Calculated properties

| formula | space group | functional | remark | excess enthalpy over a mechanical mixture of P4/mmm Rb2KTeH and P4/mmm Rb2AgTeH [meV atom⁻¹] |
|---|---|---|---|---|
| Rb4KAgTe2H2 | #139 | vdW-DF2 | doubtful: the cell and its end members may not have kept one structure | -13.16 |